Simulation summary

r2SCAN gives the (110) surface plane of TiVMoPt in F-43m, No. 216 (thickness t = 4.3 Å) a mean nearest-neighbour (NN) spacing of 2.488 Å, a film thickness (nucleus to nucleus) of 2.275 Å and a shortest interatomic contact of 2.454 Å.
r2SCAN gives the (10-10) surface plane of Sr2YS3 in P-3m1, No. 164 (thickness t = 10.5 Å) a mean nearest-neighbour (NN) spacing of 2.807 Å, a film thickness (nucleus to nucleus) of 9.552 Å and a shortest interatomic contact of 2.606 Å.
HSE06 gives the (110) surface plane of Fe2HfF8 in I-42m, No. 121 (thickness t = 3.5 Å) a mean nearest-neighbour (NN) spacing of 1.895 Å, a film thickness (nucleus to nucleus) of 3.542 Å and a shortest interatomic contact of 1.777 Å.
r2SCAN predicts that the (100) surface plane of Ir3CuZn4 in I4/mmm, No. 139 (thickness t = 10.5 Å) has a mean nearest-neighbour (NN) spacing of 2.550 Å, a film thickness (nucleus to nucleus) of 8.721 Å and a shortest interatomic contact of 2.496 Å.
r2SCAN gives the (110) surface plane of Hf4PdCu in P4/mmm, No. 123 (thickness t = 9.0 Å) a mean nearest-neighbour (NN) spacing of 2.725 Å, a film thickness (nucleus to nucleus) of 6.670 Å and a shortest interatomic contact of 2.677 Å.
PBEsol predicts that the (100) surface plane of Au6Sn3Bi in Cmc21, No. 36 (thickness t = 9.3 Å) has a mean nearest-neighbour (NN) spacing of 2.800 Å, a film thickness (nucleus to nucleus) of 8.105 Å and a shortest interatomic contact of 2.750 Å.
HSE06 gives the (11-20) surface of YGaN2 in P3m1 (7.0 Å film) a mean nearest-neighbour (NN) spacing of 1.967 Å, a film thickness (nucleus to nucleus) of 5.665 Å and a shortest interatomic contact of 1.855 Å.
r2SCAN gives the (11-20) surface plane of SrCaAg2As2 in P-3m1, No. 164 (thickness t = 4.5 Å) a mean nearest-neighbour (NN) spacing of 2.761 Å, a film thickness (nucleus to nucleus) of 2.642 Å and a shortest interatomic contact of 2.647 Å.
PBEsol gives a (010) surface slab of PdZn5 (thickness of about 12 Å, with substitution of the outermost Zn by Cd) a mean nearest-neighbour (NN) spacing of 2.698 Å, a thickness between the outermost atoms of 11.48 Å and a distance from a substituted site to the nearest host atom in the film of 2.815 Å.
r2SCAN predicts that the (001) surface plane of VSn in I4/mmm, No. 139 (thickness t = 22.3 Å) has a mean nearest-neighbour (NN) spacing of 2.689 Å, a film thickness (nucleus to nucleus) of 19.53 Å and a shortest interatomic contact of 2.537 Å.
r2SCAN predicts that the (010) surface plane of Zr2NiSi2 in C2/m, No. 12 (thickness t = 7.7 Å) has a mean nearest-neighbour (NN) spacing of 2.455 Å, a film thickness (nucleus to nucleus) of 6.082 Å and a shortest interatomic contact of 2.213 Å.
rev-vdW-DF2 gives a sheet of Ge2SSe in Pmc21 (4 layers) a mean nearest-neighbour (NN) spacing of 2.488 Å, a thickness between the outermost atoms of 18.79 Å and an avg. interlayer spacing of 5.388 Å.
r2SCAN gives the (10-10) surface plane of NbTi2C3 in P-3m1, No. 164 (thickness t = 5.3 Å) a mean nearest-neighbour (NN) spacing of 2.004 Å, a film thickness (nucleus to nucleus) of 4.182 Å and a shortest interatomic contact of 1.981 Å.
HSE06 gives the (100) surface plane of Cs5F4Cl in C2/m, No. 12 (thickness t = 12.5 Å) a mean nearest-neighbour (NN) spacing of 2.946 Å, a film thickness (nucleus to nucleus) of 11.28 Å and a shortest interatomic contact of 2.794 Å.
PBEsol predicts that the (100) surface plane of CoNi3 in Imm2, No. 44 (thickness t = 7.3 Å) has a mean nearest-neighbour (NN) spacing of 2.358 Å, a film thickness (nucleus to nucleus) of 5.937 Å and a shortest interatomic contact of 2.314 Å.
r2SCAN predicts that the (11-20) surface of AuSn2Sb in R-3m (6.3 Å film) has a mean nearest-neighbour (NN) spacing of 2.807 Å, a film thickness (nucleus to nucleus) of 4.414 Å and a shortest interatomic contact of 2.714 Å.
r2SCAN predicts that the (010) surface plane of eta-AuSn4 in Ccce, No. 68 (thickness t = 17.6 Å) has a mean nearest-neighbour (NN) spacing of 2.859 Å, a film thickness (nucleus to nucleus) of 14.84 Å and a shortest interatomic contact of 2.810 Å.
r2SCAN predicts that the (100) surface plane of MoAl in P4/nmm, No. 129 (thickness t = 8.0 Å) has a mean nearest-neighbour (NN) spacing of 2.608 Å, a film thickness (nucleus to nucleus) of 6.488 Å and a shortest interatomic contact of 2.496 Å.
r2SCAN+D3(BJ) gives a 2D sheet of WMo2Se6 in Cm, No. 8 (2-layer) a mean nearest-neighbour (NN) spacing of 2.527 Å, a thickness between the outermost atoms of 9.856 Å and an avg. interlayer spacing of 6.533 Å.
r2SCAN gives the (11-20) surface plane of Ti4InSbN2 in P-6m2, No. 187 (thickness t = 4.7 Å) a mean nearest-neighbour (NN) spacing of 2.207 Å, a film thickness (nucleus to nucleus) of 4.253 Å and a shortest interatomic contact of 1.947 Å.
r2SCAN gives the (001) surface plane of Cs2NbBr2I4 in C2/m, No. 12 (thickness t = 13.1 Å) a mean nearest-neighbour (NN) spacing of 2.945 Å, a film thickness (nucleus to nucleus) of 10.09 Å and a shortest interatomic contact of 2.540 Å.
HSE06 predicts that the (11-20) surface plane of YAgS2 in P3m1, No. 156 (thickness t = 6.0 Å) has a mean nearest-neighbour (NN) spacing of 2.486 Å, a film thickness (nucleus to nucleus) of 4.244 Å and a shortest interatomic contact of 2.368 Å.
r2SCAN gives the (100) surface plane of t-HfO2 (thickness t = 7.1 Å) (remark: doubtful: the cells may differ in a second way, such as a distortion that only some of them made, so their differences needn't come from the stated change) a mean nearest-neighbour (NN) spacing of 2.004 Å, a film thickness (nucleus to nucleus) of 5.618 Å and a shortest interatomic contact of 1.990 Å.
r2SCAN gives the (11-20) surface of Ti2PdN in R-3m (7.3 Å film) a mean nearest-neighbour (NN) spacing of 2.176 Å, a film thickness (nucleus to nucleus) of 5.856 Å and a shortest interatomic contact of 1.942 Å.